## InGaZnO$_4$ (amorphous, low density, 5.53 g/cm³), O atom (bonded to 3 In and 1 Zn; 3.25 Å from the defect) at an O vacancy with one H 2.6 Å away (charge -1; as H on metal; the missing O was bonded to 2 In and 1 Zn; the metals nearest to the vacant site are In at 1.5 Å, In at 1.9 Å, Zn at 3.3 Å, Zn at 3.4 Å and Zn at 3.5 Å)
HSE06 on r2SCAN geometries results
remark: such values missed their lab check; a learned potential made the glass; the structure isn't a minimum in HSE06; metals trap two of the electrons, and in HSE06 such forms are almost never as stable as charge +1
¹⁷O QCC (C_Q): -1.64 MHz

## AlN (wurtzite), In content 12.5% and Gd content 12.5% of cation sites, zero stress, single Al$_{36}$In$_6$Gd$_6$N$_{48}$ SQS, homogeneous polarization switching via the nonpolar h-BN-like phase
r2SCAN+rVV10 results
mean displacement of the anion sublattice relative to the cation sublattice: 1.200 Å
Z* of an anion averaged over its travel: -2.98 e

## Al(C$_2$H$_5$)$_3$ adsorbate on the NiAl(110) slab with mixed Al–Ni termination and a pre-existing adlayer of 2.1 PF$_3$ units per nm², slab area 0.94 × 10⁻¹⁴ cm² per cell
r2SCAN+rVV10//rev-vdW-DF2 results
remark: the same calculation in rev-vdW-DF2 missed its lab check on clean surfaces
adsorption energy E$_{ads}$ (negative = bound): -1.30 eV
change in adsorbate binding energy from the clean surface (positive = weakened, negative = strengthened): 0.08 eV

## Ru(0001) with 1 ML of H in fcc sites, C atom (in a molecule with no bond to the surface; bonded to 2 H, N and C; one of 2 alike) of intact adsorbed SiMe3(NEt2), coverage 0.99 × 10¹⁴ cm⁻²
RPBE ΔSCF on r2SCAN+rVV10 geometries results
remark: its lab check passed, but had no case like this; at best metastable, as a reacted form is lower
C 1s core-level binding energy relative to E$_F$ (calibrated against one experimental peak): 284.85 eV

## a bilayer of α-In2Se3-type Ga2Te3 (fourfold side down) in AbBcA CbBaC stacking, sites lettered from the bottom, anions in capitals
rev-vdW-DF2 results
remark: not checked against measurements; rough, as the gap is nearly or fully closed; a layer's own planes slip at some shifts, so it may keep its form only by symmetry; sensitive to the choice of valence shells
energy above the AbBcA BaAcB stacking: -5.80 meV per unit cell
distance from the top atomic plane of the lower layer to the bottom atomic plane of the upper layer: 3.232 Å

## TiN(111)/Hf$_{0.5}$Zr$_{0.5}$O$_2$ (orthorhombic)/TiN(111) + 5.6 O/nm², Ti atom (bonded to 5 N at 2.04 to 2.15 Å and 1 O at 2.23 Å; bonded to the added O; 2.3 Å into the electrode from the electrode's outer plane that the polarization points towards) at O on N's site (3.5 Å into the electrode from the electrode's outer plane that the polarization points towards) in a stack
PBEsol ΔSCF on r2SCAN geometries results
remark: atoms' shifts narrowly missed their lab check; one small model of the interface; the oxide has a head-to-head domain wall
Fermi-level-referenced Ti 2p3/2 binding energy (calibrated with one measured line): 455.53 eV
ΔE$_B$(Ti 2p) relative to the electrode-interior average without the defect: -0.06 eV
Ti 2p binding energy shift due to initial-state effects, relative to the line averaged over the electrode interior before the defect is introduced: -0.05 eV
screening contribution to the Ti 2p binding-energy shift, referenced to the average inside the electrode of the defect-free stack: -0.01 eV

## breaking of the Sc-O bond in a cluster model of Sc$_2$O$_3$, ScCl$_2$(H$_2$O)-OSc(OH)$_2$(H$_2$O), on reaction with HCl in the aqueous phase, 3 extra explicit H2O, [preassociated etchant] = 1 M, via initial coordination of the entering group to the metal
r2SCAN-D4/SMD//B3LYP-D4 results
remark: this method missed its lab check; includes the metal's uptake of water; the metal may hold too few waters; forms with a further bridge, which can be much lower, were left out
G$_{rel}$ of the reactant complex (RC) at 25 °C, with the infinitely separated reactants set to zero: -110.5 kJ/mol
ΔG$_{TS1}$ relative to the sum of the isolated reactants (Sc–Cl bond making, T = 25 °C): -95.9 kJ/mol
G(intermediate) − G(separated reactants) at 25 °C (bond intact, new non-aqua ligand on the metal): -130.3 kJ/mol
ΔG of TS2 vs. separated reactants (Sc–O cleavage, 25 °C): -78.2 kJ/mol
Gibbs free energy of the product complex relative to the separated reactants at 25 °C: -102.1 kJ/mol

## gallium vacancy near the interface of SiO$_2$ with the two polar faces of Al$_{0.25}$Ga$_{0.75}$N, 1.2 Å into the Al0.25Ga0.75N from interface 2, the N face, (000-1), of Al0.25Ga0.75N against SiO2, at a site bonded to 4 N, Fermi level at the VBM of Al0.25Ga0.75N, against α-Ga
HISS results
remark: one site in one model; the defect moves or rebonds away from this site; not converged with the cell's size; an unsure charge correction; a hybrid's energy for a metal is a doubtful reference; not checked against measurements
formation energy of the -3 charge state: 13.54 eV

## gas-phase reaction TaCl3(NMe2)2 → TaCl3(NMe2) + NMe2
a collision-limit estimate on ωB97M-V//PBE0-D3(BJ) results
remark: not checked against measurements
log10 of the upper limit to the high-pressure-limit rate constant (s⁻¹) at 400 °C: -2.6

## amorphous 2:1:2 indium-gallium-zinc oxide, O atom (bonded to 2 In, 1 Ga and 1 Zn at 1.97 to 2.40 Å), melt-quench model no. 5, without defects
HSE06 on r2SCAN geometries results
remark: such values missed their lab check; a learned potential made the glass
¹⁷O QCC (C_Q): 2.55 MHz

## interstitial Li in amorphous Ti$_{47}$N$_{33}$O$_{20}$, largest interstitial voids as initial sites, relaxed, arithmetic mean over sites
RPBE on r2SCAN geometries results
remark: not checked against measurements; a learned potential made the glass
dissolution energy relative to bulk Li: -0.54 eV

## reaction ScCp3* → Sc(cyclo[CCHCHCHCH])Cp2* + H* on Al/Sc-terminated Al3Sc(111) precovered with 15.3 Al per nm², slab area 2.03 × 10⁻¹⁴ cm² per cell
r2SCAN+rVV10//rev-vdW-DF2 results
remark: the same calculation in rev-vdW-DF2 missed its lab check on clean surfaces' barriers; the surface itself rearranges; the barrier may be too high, as the path starts above the reactants' lowest state; a lower path, on which other bonds change too, may exist; the barrier may be too low, as DFT didn't follow the whole path
forward barrier E$_a$,fwd, referenced to the adsorbed reactant: 0.99 eV

## substitutional Sn on the W site in amorphous Ru$_{46}$W$_{28}$N$_{26}$, avg. over sites
r2SCAN meta-GGA results
remark: a learned potential made the glass
Bader charge of Sn: 1.03 e
Bader region volume of the Sn atom: 14.4 Å^3
Sn magmom: 0 μB
distance from Sn to its nearest neighbor: 2.16 Å

## Mn at the Σ5(001) twist GB in fcc Ir, solute in place of Ir, solute density per area 2.71 nm⁻²
LDA + Landauer transport results
remark: the same calculation in r2SCAN missed its lab check on pure metals' clean boundaries; what a magnetic solute adds depends strongly on the functional; may not be converged
spin-up RA product: 1.35 fΩ m²
spin-down channel area-specific resistance: 1.54 fΩ m²

## amorphous ternary oxide containing indium and gallium in a mole ratio of 2 to 1, In atom (with a share of the trapped electrons; neighbours O at 2.12, 2.19, 2.25 and 2.57 Å; nearest metal In at 2.81 Å; 5.16 Å from the defect) at interstitial H (charge -1; as a hydroxyl; nearest metals Ga at 2.4 Å, In at 2.6 Å, Ga at 2.8 Å, In at 3.0 Å and In at 3.1 Å)
r2SCAN meta-GGA results
remark: such values missed their lab check, which had only other elements; a learned potential made the glass; metals trap two of the electrons, and in HSE06 such forms are almost never as stable as charge +1
¹¹⁵In C_Q: -412 MHz
electric-field-gradient (EFG) asymmetry η: 0.25

## hydrogen-passivated Si(100)-2×1 surface with a single H on every dimer atom, Zr atom (in C9H17N2Zr; bonded to 2 N and 5 C, and to Si of the surface) of the adsorbed product of the step Si-H* + ZrCp(NMe2)3 → Si-Zr(C5H5)(NMe2)2* + HNMe2, coverage 0.85 × 10¹⁴ cm⁻²
r2SCAN ΔSCF on r2SCAN+rVV10 geometries results
remark: not checked against measurements; the product may have lower forms; less sure for a transition metal in a compound
Zr 3d5/2 BE shift relative to Zr with 3 N and 5 C neighbors in free ZrCp(NMe2)3 molecules: -0.21 eV
initial-state part of the Zr 3d5/2 shift (relative to Zr bonded to 3 N and 5 C in gaseous ZrCp(NMe2)3): 1.23 eV
final-state (screening) part of the Zr 3d5/2 shift (relative to Zr bonded to 3 N and 5 C in gaseous ZrCp(NMe2)3): -1.44 eV

## adsorbate-free Cu (100) facet, intact adsorbed OH, coverage 0.99 × 10¹⁴ cm⁻²
r2SCAN on r2SCAN+rVV10 geometries results
work function with the adsorbate present: 4.21 eV

## a-SiC:H (42 at.% H, Si$_{40}$C$_{44}$H$_{60}$), reaction Si-C + HCl → Si-Cl + H-C of one molecule with one Si-C bond, reaction at Si having 1 Si–H and 3 Si–C bonds, cleaving a representative 1.95 Å bond to C that is 4-fold coordinated by Si at 108°, 109° and 110° to the cleaved bond
rev-vdW-DF2 on r2SCAN+rVV10 geometries results
remark: not checked against measurements; the glass is a bond-switching model
E(pre-reaction complex) − E(empty glass) − E(free molecule): 0.79 eV

## m-zirconium oxide, (Ta$_{Zr}$ + Sr$_{Zr}$) complex, lowest-energy configuration for each charge state
r2SCAN meta-GGA results
remark: not checked against measurements
relaxation volume of the defect with charge -2, electron chemical potential at the VBM: 11.2 Å^3
Ω$_{rel}$ for q = -2 with E$_F$ at the conduction-band minimum: 11.0 Å^3

## amorphous ternary oxide containing indium and gallium in a mole ratio of 1 to 5, O atom (bonded to 3 Ga; 3.46 Å from the defect) at interstitial H (charge -1; as a hydroxyl; nearest metals Ga at 2.3 Å, Ga at 2.8 Å, Ga at 2.8 Å, Ga at 2.8 Å and Ga at 3.2 Å)
HSE06 on r2SCAN geometries results
remark: such values missed their lab check; a learned potential made the glass; the structure isn't a minimum in HSE06; metals trap two of the electrons, and in HSE06 such forms are almost never as stable as charge +1
¹⁷O QCC (C_Q): 5.04 MHz

## amorphous SiO$_2$ with 4.1 OH/nm², band of the rock of CH3 bonded to Si (the highest in wavenumber of 3 such; 2 modes per cell) at the reacting site after the step O-H* + SiMe3(NEt2) → O-SiMe2(NEt2)* + CH4, computational cell 1.5 nm² in area
r2SCAN+rVV10 results
remark: such values missed their lab check in r2SCAN+rVV10; one small patch, and a learned potential made the glass; the product may have lower forms
harmonic wave number of the lowest-energy mode in the band: 833 cm-1
ω$_{harm}$ (highest mode of the band): 853 cm-1
harmonic wavenumber ν̃ probed by a surface-normal electric field: 848 cm-1
harmonic vibrational frequency (E ∥ surface): 835 cm-1

## amorphous 2:1:3 indium-gallium-zinc oxide, O atom (bonded to 1 In, 1 Ga and 1 Zn; 1.76 Å from the defect) at interstitial H (charge -1; as a hydroxyl; nearest metals Zn at 2.4 Å, Ga at 2.4 Å, In at 2.6 Å, In at 2.8 Å and Zn at 3.0 Å)
r2SCAN meta-GGA results
remark: such values missed their lab check; a learned potential made the glass; metals trap two of the electrons, and in HSE06 such forms are almost never as stable as charge +1
¹⁷O QCC (C_Q): 3.86 MHz
electric-field-gradient (EFG) asymmetry η: 0.69

## the aqueous cleavage of the Si-Si bond of SiH(OSiH3)(SiH3)-SiH3 (a cluster model of silicon's native oxide) by water (helped by H3PO4), 3 further explicit waters, etchant at 1 mol/L, associative path
ωB97M-V/SMD//B3LYP-D4 results
remark: this method missed its lab check
free energy of activation ΔG$_{act}$ (25 °C, max. rise from reactants or any prior minimum): 122.6 kJ/mol
per-bond log10 TST rate (rate in s⁻¹) for 1 M etchant at T = 25 °C: -8.7
log10 of the bimolecular Eyring rate constant per bond (L mol⁻¹ s⁻¹, 25 °C, dilute limit): -8.7

## SiH3SiH2 adsorbed on Rh(111) precovered with 2.5 Me-amd per nm², 1.57 nm² cell, Me-amd: N,N'-dimethylacetamidinate
rev-vdW-DF2 results
remark: this method missed its lab check on clean surfaces; an adsorbate has partly split
energy of formation from SiH$_4$(g) and H$_2$(g): -3.94 eV